Computed values

Task: estimate the PBEsol on HSE06 geometries result for Al on Zr's site next to Ge on Zr's site in monoclinic ZrO2 (P21/c) (charge 0, spin 1/2, about C1 symmetry, nucleus: Zr with 7 O at 2.03 to 2.29 Å, 2.21 Å from the atom with the most spin) (remark: a lower, rearranged state exists; the isotropic part is numerically unsure by about 3 MHz; the isotropic part lacks core polarization).
Answer: ⁹¹Zr Fermi contact term A_iso 3.08 MHz